Calculated properties

Calculations on an atomically thin sheet of AsCuSe2 (Pnma, #62) (1 layer) with HSE06+D3(BJ) yield a calculated band gap of 0.50 eV.
Calculations on a neutral vacant scandium site (VSc) in PS4Sc4 (I4/m, #87) (36-atom cell, from the pure elements) with DFT-PBEsol yield a formation energy of 4.14 eV.